DFT results

1. Ge$_{4}$Se$_{3}$S (#2), substitutional indium impurity at the germanium site ($\mathrm{In_{Ge}}$), ordered alloy, Wyckoff position 2i with 1 S and 2 Se neighbors at an average distance of 2.53 Å: r2SCAN+rVV10 nearest-neighbour In–S distance, charge state 0 2.66 angstrom, off-center displacement of In (charge state 0) 0.22 angstrom, nearest-neighbour In–S distance, charge state -1 2.77 angstrom, off-center displacement of In (charge state -1) 0.36 angstrom